DFT results

| Formula | Space group | Case | Theory | Remark | Result |
|---|---|---|---|---|---|
| rhombohedral PdSnF6 | R-3, No. 148 | - | DFT-r2SCAN | - | crystallographic density D_x 5.00 g/cc; energy relative to competing phases -58 meV/atom; cohesive energy 3.81 eV per atom |
| monoclinic NiScGa15Sn7O40 | Pm, No. 6 | - | r2SCANh | - | crystallographic density D_x 5.83 g/cc; energy relative to competing phases 111 meV/atom |
| tetragonal In2AsP | I-42d, No. 122 | (110)-oriented surface | r2SCAN+rVV10 | - | valence band maximum below the vacuum level 5.27 eV |
| tetragonal Cu4Ga3IrTe8 | P-4, No. 81 | - | DFT-r2SCAN | - | incompressibility 58 GPa |
| rhombohedral LiZrTiTaC2S2 | R3m, No. 160 | (01-18)-oriented surface | DFT-r2SCAN | - | γ_surf 0.95 J/m^2 |
| Cu2Ir13O30 | Pm | - | DFT-r2SCAN | - | rigidity modulus 73 GPa; Young's modulus 190 GPa |
| Sr3PtBO2N | P4/nmm | - | r2SCAN+rVV10 | - | rigidity modulus 64 GPa; Young's modulus 161 GPa |
| trigonal NaZr2CS2 | P-3m1, No. 164 | (0001)-oriented surface | DFT-r2SCAN | - | non-dissociative H2 adsorption energy with the r2SCAN functional -0.10 eV |
| Ho3Ir | Pnma | - | DFT-r2SCAN | 4f moments left out | magnetic moment 0.00 Bohr magnetons per atom |
| monoclinic CuSi2P3 | Cc, No. 9 | - | DFT-r2SCAN | - | crystallographic density D_x 3.30 g/cc; energy relative to competing phases -100 meV/atom; cohesive energy 4.17 eV per atom |
| CsPtGa4Sn2 | P4/mmm | (001) surface | r2SCAN+rVV10 | - | work function φ 2.16 eV |
| Sr2Pa2O7 | Imma | - | DFT-r2SCAN | - | crystallographic density D_x 6.83 g/cc; cohesive energy 6.97 eV per atom |
| triclinic Cu23O12 | P-1, No. 2 | - | DFT-r2SCAN | - | crystallographic density D_x 6.16 g/cc; energy relative to competing phases 43 meV/atom; cohesive energy 4.02 eV per atom; N(E_F) 0.34 per eV per atom |
| monoclinic Fe4ZnGa | C2/m, No. 12 | - | DFT-r2SCAN | - | crystallographic density D_x 8.15 g/cc; energy relative to competing phases 29 meV/atom; cohesive energy 3.89 eV per atom; N(E_F) 0.33 per eV per atom |
| TiWC2 | P63/mmc | interstitial H | DFT-r2SCAN | in a cell of 24 atoms | H binding energy (one added atom) -1.53 eV; V(host + one H atom) − V(host) 2.5 Å^3 |
| orthorhombic AgZn2AlTe4 | Pmn21, No. 31 | (100)-oriented surface | DFT-r2SCAN | - | γ_surf 0.29 J/m^2 |